First-principles data

formula  symmetry  functional  result
CdIn4P4S  R3m  r2SCAN+rVV10  incompressibility 69 GPa
Bi6ZnO7(PO4)2  C2  r2SCAN shifted to the HSE06 gap with spin–orbit coupling  refractive index at 589 nm in a direction 7° from the a axis 2.19; RI at 589 nm (along b) 2.25; refractive index at 589 nm for light polarized nearly perpendicular to the ab plane 2.26
monoclinic BiTe2  C2/m, #12  HSE06  calculated smallest valence-to-conduction band separation at the same k-point 0.72 eV; calculated E_gap with SO coupling 0.15 eV; calculated Eg^dir (with SOC) 0.29 eV
orthorhombic OsRb2I2Br4  Fmmm, #69  r2SCAN+rVV10  Os spin moment magnitude (with SOC) 1.12 Bohr magnetons